| Formula | Space group | System | Method | Remark | Calculated Eg [eV] |
|---|---|---|---|---|---|
| HfTiRhCu3 | P4mm | on the lattice of HfTiRhAu3 | PBEsol+DMFT | - | 0.00 |
| Ti4CdSiC2 | P-6m2 | - | HISS | - | 0.00 |
| PbCd3SeTe3 | Pmm2, No. 25 | -0.5% isotropic strain within the (001) plane | DFT-PBEsol | - | 1.00 |
| C12H12As2S2 | P-1, No. 2 | at 3 GPa | rVV10 | - | 1.10 |
| W5Cu | C2/m, No. 12 | - | hybrid DFT (HSE06) | - | 0.00 |
| Nb2Os3Sn2 | R3m, No. 160 | uniaxial [0001] strain of -2% | DFT-PBEsol | - | 0.00 |
| CuZn2AlTe4 | Ama2, No. 40 | - | hybrid DFT (HSE06) | - | 1.49 |
| CaCo3V4O12 | Im-3, No. 204 | - | DFT (r2SCAN) | - | 0.00 |
| NiBiF5 | C2/c, No. 15 | ↑↑↓↓ | hybrid DFT (HSE06) | - | 5.40 |
| YbI2 (ytterbium(II) iodide) | Pnnm, No. 58 | [001]–[100] shear strain: +5.4% | r2SCANh | 4f levels left out | 4.70 |
| Sr4TiCoO8 | Cmmm, No. 65 | at 4 GPa | hybrid DFT (HSE06) | - | 2.31 |
| W2AlInO8 | Cm, No. 8 | - | HSE12s | - | 2.07 |
| CuGa2PS2 | I-4m2, No. 119 | ε = +4.5% along [001], all other strain components zero | TM | - | 0.53 |
| Ti2Ni4InGa | P4/mmm, No. 123 | - | hybrid DFT (HSE06) | doubtful: it relaxed to a cell whose proportions differ from the given one's by over 8% | 0.00 |
| MnHg3Se4 | P-43m, No. 215 | alternating spin-up and spin-down (111) planes | hybrid DFT (HSE06) | - | 0.68 |
| CsLaSn2O6 | P4/mmm, No. 123 | uniaxial [001] strain of -1.5% | BLYP | - | 0.90 |
| CH7P7O4 | Pc, No. 7 | - | HSEsol | - | 1.96 |
| CaCoF5 | C2/m | -3% biaxial strain in the (001) plane | PBEsol0 | - | 5.05 |
| NdPd2Pb2 | I4/mmm | - | PBEsol+SOC | not the ground state | 0.00 |
| SnGe4Si7 | P3m1, No. 156 | - | TASK | - | 0.23 |
| Sc4FeZn3 | P4/mmm, No. 123 | - | hybrid DFT (HSE06) | - | 0.00 |
| Ba2SnTe3 | C2/c, No. 15 | at 1.5 GPa | DFT (LDA) | - | 1.42 |
| Ba2CoAl | R3m, No. 160 | - | SOGGA | - | 0.00 |
| Sr4MgZnSb4 | Cm, No. 8 | -0.75% isotropic strain within the (001) plane | DFT-PBEsol | - | 0.58 |